Relaxed structures from a DFT study of O on Si's site at the perfect screw dislocation in Si (Fd-3m)

They can include metastable forms and reference structures, such as a clean host or a free molecule. Learned potentials proposed many of the starting structures, and made any amorphous part.

The defect in the dipole's cell (OSi575), relaxed in r2SCAN:
576
Lattice="20.3435 -18.8596 1.9249 19.8426 18.8596 -1.9245 0 0 15.3992" pbc="T T T"
Si 28.897 9.827 -0.961
Si 13.285 8.965 -0.685
Si 26.66 9.093 -0.741
Si 24.425 5.994 -0.576
Si 13.282 6.609 -0.625
Si 15.505 9.773 -0.551
Si 24.413 13.015 -0.577
Si 17.769 5.878 -0.465
Si 19.987 6.687 -0.46
Si 19.976 9.044 -0.497
Si 22.197 9.851 -0.541
Si 15.501 12.131 -0.514
Si 22.189 12.209 -0.485
Si 17.72 12.934 -0.443
Si 17.801 3.524 -0.328
Si 17.695 15.29 -0.309
Si 19.907 16.106 -0.29
Si 13.585 -0.449 0.048
Si 15.752 0.367 -0.03
Si 39.046 0.385 0.012
Si 19.84 18.457 -0.043
Si 5.593 0.441 0.08
Si 26.387 -0.328 0.2
Si 28.588 0.558 0.334
Si 24.648 -3.547 0.398
Si 13.515 -2.807 0.357
Si 5.486 2.784 0.358
Si 34.509 3.47 0.393
Si 32.285 2.65 0.522
Si 11.328 -3.696 0.641
Si 26.831 -2.663 0.615
Si 7.719 3.505 0.608
Si 11.314 -6.014 0.716
Si 7.712 5.879 0.706
Si 30.037 6.704 0.837
Si 29.144 -9.039 0.927
Si 29.14 -6.674 0.856
Si 30.036 9.056 0.917
Si 9.061 -6.675 1.04
Si 9.926 9.012 0.979
Si 9.927 6.648 1.053
Si 31.353 -5.9 1.197
Si 27.795 3.759 1.237
Si 27.789 6.066 1.16
Si 12.161 9.76 1.197
Si 25.549 9.858 1.235
Si 31.34 -3.523 1.297
O 25.181 0.047 1.317
Si 12.211 2.679 1.349
Si 14.414 5.846 1.346
Si 25.547 12.221 1.299
Si 6.765 -2.662 1.377
Si 25.598 3.032 1.403
Si 16.636 6.647 1.435
Si 23.33 6.712 1.391
Si 16.627 9.004 1.39
Si 23.322 9.071 1.368
Si 18.848 9.808 1.429
Si 14.376 12.914 1.399
Si 4.544 -3.482 1.499
Si 33.571 -2.799 1.54
Si 14.433 3.488 1.489
Si 21.112 5.907 1.47
Si 18.837 12.164 1.476
Si 21.055 12.972 1.464
Si 10.294 -0.546 1.603
Si 18.933 2.739 1.628
Si 21.144 3.55 1.597
Si 21.024 15.325 1.606
Si 33.432 -0.454 1.818
Si 23.615 -0.392 1.764
Si 2.19 0.416 1.907
Si 12.416 0.355 1.881
Si 19.02 0.389 1.898
Si 35.668 0.359 1.915
Si 16.809 -0.426 1.953
Si 6.676 -0.338 2.027
Si 19.149 -16.123 2.182
Si 21.362 -15.309 2.202
Si 21.32 -3.522 2.209
Si 16.848 -2.778 2.184
Si 21.344 -12.954 2.333
Si 19.104 -6.692 2.337
Si 14.634 -3.581 2.287
Si 23.55 -2.722 2.263
Si 35.643 2.703 2.266
Si 4.359 3.571 2.285
Si 16.876 -12.219 2.372
Si 23.564 -12.154 2.409
Si 16.878 -9.859 2.422
Si 23.565 -9.798 2.443
Si 19.101 -9.052 2.381
Si 14.643 -5.935 2.417
Si 21.327 -5.884 2.35
Si 14.651 -13.025 2.463
Si 25.792 -6.643 2.526
Si 10.161 -2.77 2.509
Si 12.426 -9.074 2.62
Si 25.786 -8.996 2.585
Si 12.429 -6.729 2.627
Si 28.035 -3.518 2.627
Si 31.126 3.471 2.561
Si 28.028 -5.881 2.726
Si 8.816 2.866 2.656
Si 31.14 5.843 2.692
Si 28.699 0.552 2.811
Si 8.713 0.56 2.93
Si 28.898 9.837 2.898
Si 7.938 -5.861 3.033
Si 11.061 5.848 3.046
Si 32.504 -6.748 3.118
Si 28.868 2.86 3.094
Si 26.672 6.727 3.149
Si 26.666 9.084 3.141
Si 7.95 -3.493 3.152
Si 30.237 -2.775 3.245
Si 11.065 3.482 3.182
Si 13.286 6.635 3.231
Si 13.277 8.998 3.171
Si 24.463 5.908 3.296
Si 15.504 9.782 3.3
Si 22.194 9.843 3.306
Si 15.494 12.139 3.335
Si 24.409 13.004 3.262
Si 24.49 3.534 3.41
Si 17.763 5.87 3.381
Si 19.983 6.677 3.386
Si 19.973 9.035 3.35
Si 22.187 12.2 3.361
Si 17.713 12.943 3.409
Si 34.705 -3.589 3.455
Si 3.392 -2.716 3.482
Si 15.576 2.7 3.469
Si 22.278 2.756 3.529
Si 17.793 3.513 3.514
Si 17.686 15.299 3.545
Si 36.917 -2.784 3.556
Si 19.898 16.11 3.565
Si 22.484 0.406 3.713
Si 3.237 -0.376 3.822
Si 20.233 -0.397 3.795
Si 36.854 -0.431 3.786
Si 15.627 0.358 3.823
Si 39.065 0.384 3.835
Si 19.818 18.459 3.831
Si 13.398 -0.456 3.928
Si 5.405 0.436 3.899
Si 32.452 0.356 3.867
Si 26.897 -0.507 3.97
Si 22.49 -16.095 4.101
Si 18.02 -15.347 4.139
Si 17.976 -3.56 4.12
Si 20.194 -2.746 4.096
Si 30.315 -0.543 4.141
Si 13.501 -2.8 4.205
Si 5.472 2.793 4.21
Si 18.001 -12.99 4.276
Si 24.686 -12.936 4.337
Si 20.223 -12.183 4.267
Si 20.221 -9.825 4.308
Si 15.766 -6.722 4.329
Si 22.445 -6.664 4.303
Si 17.987 -5.918 4.254
Si 24.675 -3.506 4.266
Si 34.506 3.486 4.252
Si 13.531 -12.246 4.434
Si 15.76 -9.081 4.363
Si 22.444 -9.023 4.353
Si 24.669 -5.867 4.411
Si 32.281 2.682 4.395
Si 26.911 -12.158 4.51
Si 13.539 -9.888 4.498
Si 26.912 -9.805 4.527
Si 11.267 -3.521 4.455
Si 26.925 -2.778 4.49
Si 7.659 3.681 4.496
Si 11.273 -5.895 4.552
Si 7.671 5.999 4.574
Si 29.149 -6.699 4.718
Si 30.018 6.655 4.685
Si 29.142 -9.055 4.778
Si 9.931 9.019 4.836
Si 30.022 9.019 4.761
Si 9.056 -6.66 4.9
Si 9.925 6.661 4.901
Si 31.398 -6.024 5.032
Si 27.803 5.89 5.032
Si 31.409 -3.704 5.107
Si 27.808 3.515 5.141
Si 12.159 9.775 5.076
Si 25.533 9.879 5.083
Si 6.773 -2.694 5.197
Si 12.22 2.65 5.225
Si 14.412 5.833 5.192
Si 23.329 6.699 5.229
Si 16.627 9.001 5.237
Si 23.319 9.061 5.209
Si 25.532 12.232 5.151
Si 4.55 -3.499 5.337
Si 14.441 3.47 5.34
Si 21.111 5.899 5.312
Si 16.636 6.641 5.283
Si 18.85 9.807 5.275
Si 18.84 12.165 5.322
Si 14.379 12.914 5.26
Si 21.06 12.975 5.31
Si 33.591 -2.812 5.387
Si 25.591 2.761 5.359
Si 21.143 3.54 5.434
Si 8.693 0.53 5.453
Si 18.93 2.733 5.464
Si 21.034 15.332 5.451
Si 33.634 -0.453 5.695
Si 6.571 -0.371 5.733
Si 16.835 -0.431 5.73
Si 23.471 -0.383 5.748
Si 19.047 0.38 5.677
Si 25.683 0.422 5.709
Si 2.186 0.414 5.806
Si 35.805 0.36 5.77
Si 12.311 0.325 5.871
Si 19.156 -16.126 6.025
Si 21.37 -15.317 6.047
Si 16.844 -2.78 6.018
Si 14.63 -3.589 6.128
Si 21.305 -3.533 6.06
Si 23.521 -2.725 6.118
Si 35.663 2.701 6.107
Si 4.354 3.569 6.141
Si 21.349 -12.962 6.18
Si 16.878 -12.213 6.224
Si 19.1 -9.052 6.233
Si 19.099 -6.695 6.191
Si 21.319 -5.89 6.202
Si 14.656 -13.015 6.323
Si 23.569 -12.162 6.259
Si 16.878 -9.855 6.274
Si 23.564 -9.807 6.293
Si 14.64 -5.944 6.256
Si 12.41 -9.086 6.441
Si 25.792 -9.034 6.431
Si 12.415 -6.728 6.428
Si 25.789 -6.676 6.376
Si 8.825 2.751 6.362
Si 31.116 3.482 6.441
Si 28.041 -3.583 6.498
Si 10.169 -2.881 6.501
Si 28.023 -5.929 6.599
Si 31.132 5.853 6.553
Si 30.336 -0.587 6.674
Si 28.893 9.819 6.74
Si 10.276 -0.576 6.777
Si 7.921 -5.858 6.891
Si 11.045 5.844 6.892
Si 32.501 -6.729 7.019
Si 7.92 -3.493 7.031
Si 30.27 -2.897 6.962
Si 11.035 3.476 7.005
Si 26.652 6.731 6.953
Si 13.284 8.965 7.017
Si 26.657 9.08 6.961
Si 28.911 2.754 7.087
Si 24.442 5.921 7.149
Si 13.282 6.609 7.075
Si 15.504 9.773 7.149
Si 24.412 13.014 7.122
Si 17.771 5.873 7.228
Si 19.99 6.679 7.232
Si 19.977 9.037 7.198
Si 22.198 9.844 7.151
Si 15.499 12.132 7.187
Si 22.189 12.204 7.209
Si 34.701 -3.591 7.314
Si 3.41 -2.717 7.324
Si 15.592 2.705 7.322
Si 24.455 3.562 7.271
Si 17.718 12.936 7.257
Si 36.91 -2.782 7.418
Si 22.244 2.762 7.385
Si 17.804 3.517 7.361
Si 17.692 15.291 7.393
Si 19.903 16.109 7.409
Si 32.374 0.317 7.574
Si 15.765 0.363 7.645
Si 22.293 0.409 7.616
Si 13.592 -0.451 7.733
Si 3.363 -0.375 7.681
Si 20.092 -0.405 7.671
Si 36.851 -0.432 7.687
Si 39.044 0.387 7.711
Si 19.833 18.46 7.659
Si 26.661 -0.381 7.759
Si 5.591 0.44 7.781
Si 20.166 -2.755 7.945
Si 22.483 -16.093 7.962
Si 18.032 -15.34 7.983
Si 17.954 -3.564 7.968
Si 28.774 0.532 8.01
Si 18.008 -12.986 8.122
Si 20.228 -12.182 8.112
Si 17.971 -5.921 8.104
Si 24.649 -3.515 8.107
Si 13.515 -2.809 8.052
Si 5.485 2.783 8.059
Si 34.517 3.469 8.091
Si 24.688 -12.935 8.197
Si 20.222 -9.826 8.156
Si 15.753 -9.081 8.213
Si 22.444 -9.025 8.201
Si 15.751 -6.723 8.18
Si 22.439 -6.668 8.152
Si 32.298 2.645 8.216
Si 13.522 -12.229 8.287
Si 13.524 -9.864 8.346
Si 24.662 -5.873 8.252
Si 11.328 -3.699 8.338
Si 26.868 -2.709 8.278
Si 7.72 3.502 8.309
Si 26.905 -12.139 8.41
Si 26.909 -9.791 8.408
Si 11.312 -6.018 8.414
Si 7.713 5.876 8.408
Si 30.013 6.674 8.543
Si 29.149 -9.059 8.642
Si 29.152 -6.702 8.582
Si 30.023 9.033 8.617
Si 9.059 -6.682 8.739
Si 9.927 9.008 8.694
Si 9.928 6.645 8.761
Si 31.36 -5.908 8.904
Si 27.747 3.69 8.948
Si 27.761 6.009 8.865
Si 12.162 9.759 8.902
Si 25.547 9.857 8.932
Si 31.353 -3.531 9.008
Si 12.213 2.677 9.047
Si 14.415 5.843 9.044
Si 25.547 12.221 8.996
Si 6.764 -2.662 9.076
Si 16.638 6.643 9.13
Si 23.325 6.71 9.082
Si 16.628 9.001 9.087
Si 23.32 9.069 9.06
Si 18.848 9.806 9.124
Si 14.376 12.912 9.104
Si 4.543 -3.483 9.199
Si 33.58 -2.805 9.246
Si 25.563 2.793 9.213
Si 14.435 3.484 9.185
Si 21.106 5.905 9.167
Si 18.837 12.163 9.173
Si 21.053 12.975 9.156
Si 10.3 -0.547 9.299
Si 18.919 2.736 9.325
Si 21.129 3.549 9.295
Si 21.023 15.328 9.302
Si 33.45 -0.461 9.527
Si 16.786 -0.431 9.642
Si 23.337 -0.387 9.602
Si 2.185 0.416 9.608
Si 12.425 0.353 9.574
Si 18.988 0.385 9.586
Si 25.496 0.438 9.586
Si 35.677 0.358 9.62
Si 6.678 -0.339 9.726
Si 19.148 -16.121 9.88
Si 21.362 -15.308 9.901
Si 21.283 -3.543 9.908
Si 16.84 -2.783 9.88
Si 21.344 -12.953 10.032
Si 19.09 -6.702 10.037
Si 14.627 -3.587 9.985
Si 23.493 -2.728 9.961
Si 35.645 2.703 9.968
Si 4.358 3.572 9.984
Si 16.878 -12.221 10.072
Si 23.564 -12.152 10.109
Si 16.874 -9.862 10.122
Si 23.565 -9.795 10.143
Si 19.096 -9.059 10.08
Si 14.636 -5.942 10.116
Si 21.309 -5.897 10.05
Si 14.654 -13.026 10.162
Si 25.79 -6.635 10.225
Si 10.163 -2.771 10.207
Si 12.415 -9.088 10.319
Si 25.785 -8.99 10.285
Si 12.421 -6.739 10.326
Si 28.033 -3.497 10.323
Si 31.146 3.482 10.26
Si 28.024 -5.867 10.429
Si 8.818 2.865 10.356
Si 31.149 5.849 10.392
Si 28.782 0.568 10.531
Si 8.717 0.559 10.629
Si 28.895 9.835 10.596
Si 7.938 -5.863 10.731
Si 11.065 5.843 10.749
Si 32.505 -6.749 10.827
Si 28.898 2.874 10.792
Si 26.659 6.726 10.847
Si 26.663 9.083 10.837
Si 7.952 -3.494 10.85
Si 30.237 -2.766 10.947
Si 11.068 3.477 10.883
Si 13.289 6.632 10.931
Si 13.28 8.995 10.873
Si 24.436 5.943 11.007
Si 19.971 9.038 11.047
Si 15.507 9.779 10.999
Si 22.188 9.855 10.993
Si 15.496 12.136 11.037
Si 24.409 13.006 10.959
Si 24.448 3.587 11.126
Si 17.76 5.87 11.079
Si 19.978 6.68 11.083
Si 22.184 12.209 11.053
Si 17.715 12.941 11.109
Si 34.704 -3.591 11.165
Si 3.392 -2.714 11.181
Si 15.572 2.699 11.169
Si 22.242 2.77 11.241
Si 17.787 3.514 11.214
Si 17.688 15.298 11.246
Si 36.915 -2.784 11.261
Si 19.899 16.109 11.265
Si 3.237 -0.375 11.521
Si 20.095 -0.404 11.541
Si 36.846 -0.432 11.499
Si 26.756 -0.329 11.476
Si 15.622 0.357 11.525
Si 22.276 0.417 11.498
Si 39.059 0.384 11.542
Si 19.82 18.459 11.533
Si 13.395 -0.457 11.628
Si 5.406 0.437 11.598
Si 32.465 0.351 11.578
Si 22.488 -16.094 11.801
Si 18.022 -15.347 11.84
Si 17.956 -3.57 11.822
Si 20.166 -2.755 11.801
Si 13.501 -2.801 11.905
Si 30.341 -0.544 11.867
Si 5.472 2.794 11.909
Si 18.003 -12.99 11.976
Si 24.686 -12.934 12.036
Si 20.224 -12.182 11.967
Si 20.22 -9.825 12.008
Si 15.758 -6.726 12.029
Si 22.439 -6.662 12.001
Si 17.976 -5.925 11.955
Si 24.637 -3.491 11.952
Si 34.508 3.487 11.954
Si 13.536 -12.241 12.133
Si 15.758 -9.083 12.062
Si 22.443 -9.021 12.052
Si 24.661 -5.855 12.103
Si 26.85 -2.658 12.099
Si 32.285 2.68 12.097
Si 26.912 -12.157 12.209
Si 13.539 -9.887 12.198
Si 26.913 -9.803 12.224
Si 11.267 -3.522 12.155
Si 7.66 3.682 12.195
Si 11.271 -5.897 12.251
Si 7.672 6 12.272
Si 29.136 -6.672 12.426
Si 30.017 6.657 12.382
Si 29.136 -9.037 12.483
Si 9.93 9.023 12.531
Si 30.022 9.021 12.46
Si 9.055 -6.662 12.598
Si 9.925 6.664 12.598
Si 31.392 -6.015 12.736
Si 27.799 5.898 12.725
Si 31.394 -3.694 12.817
Si 27.796 3.524 12.83
Si 12.159 9.777 12.774
Si 25.533 9.887 12.779
Si 25.534 12.238 12.849
Si 6.775 -2.693 12.895
Si 12.222 2.648 12.927
Si 14.414 5.832 12.894
Si 23.304 6.752 12.917
Si 16.629 9 12.938
Si 23.308 9.099 12.903
Si 4.551 -3.498 13.035
Si 14.441 3.469 13.042
Si 21.099 5.916 13.016
Si 16.636 6.641 12.985
Si 18.851 9.807 12.975
Si 18.842 12.165 13.021
Si 14.378 12.914 12.959
Si 21.062 12.975 13.009
Si 33.58 -2.812 13.094
Si 25.564 2.797 13.051
Si 21.123 3.559 13.145
Si 8.695 0.53 13.151
Si 18.915 2.741 13.173
Si 21.037 15.331 13.15
Si 33.609 -0.456 13.423
Si 6.573 -0.37 13.431
Si 23.435 -0.375 13.421
Si 18.992 0.389 13.427
Si 25.642 0.456 13.414
Si 16.799 -0.431 13.457
Si 2.188 0.414 13.506
Si 35.785 0.357 13.487
Si 12.313 0.324 13.575
Si 19.155 -16.126 13.727
Si 21.369 -15.317 13.748
Si 16.838 -2.781 13.726
Si 14.626 -3.59 13.833
Si 21.293 -3.533 13.762
Si 23.506 -2.718 13.82
Si 35.659 2.7 13.812
Si 4.355 3.571 13.84
Si 21.349 -12.961 13.881
Si 16.879 -12.213 13.925
Si 19.099 -9.052 13.933
Si 19.095 -6.695 13.891
Si 21.315 -5.89 13.902
Si 14.657 -13.015 14.022
Si 23.57 -12.159 13.958
Si 16.878 -9.855 13.974
Si 23.565 -9.803 13.991
Si 14.638 -5.945 13.959
Si 12.41 -9.085 14.141
Si 25.794 -9.028 14.125
Si 12.414 -6.727 14.129
Si 25.787 -6.668 14.062
Si 8.825 2.752 14.061
Si 31.108 3.477 14.139
Si 27.98 -3.462 14.164
Si 10.171 -2.879 14.202
Si 31.131 5.853 14.248
Si 27.994 -5.845 14.279
Si 30.227 -0.56 14.4
Si 10.277 -0.574 14.48
Si 7.922 -5.854 14.59
Si 11.045 5.843 14.588
Si 26.656 6.748 14.646
Si 32.499 -6.726 14.718
Si 7.921 -3.49 14.729
Si 30.235 -2.873 14.658
Si 11.035 3.476 14.704
Si 28.894 2.765 14.781
Si 24.428 3.657 14.919
Si 34.699 -3.591 15.014
Si 3.413 -2.718 15.023
Si 15.591 2.708 15.029
Si 36.91 -2.783 15.118
Si 22.25 2.775 15.08
Si 32.306 0.324 15.287
Si 22.327 0.42 15.321
Si 3.366 -0.375 15.379
Si 20.115 -0.397 15.387
Si 36.852 -0.433 15.39
Si 22.484 -16.092 15.661
Si 18.029 -15.342 15.686
Si 17.961 -3.56 15.673
Si 20.176 -2.748 15.653
Si 18.006 -12.988 15.824
Si 20.226 -12.184 15.813
Si 22.437 -6.675 15.849
Si 17.975 -5.917 15.806
Si 24.689 -12.934 15.895
Si 20.221 -9.829 15.856
Si 15.754 -9.079 15.913
Si 22.441 -9.029 15.9
Si 15.754 -6.721 15.881
Si 24.661 -5.895 15.946
Si 13.522 -12.23 15.985
Si 13.525 -9.863 16.046
Si 26.906 -12.136 16.107
Si 26.91 -9.786 16.102
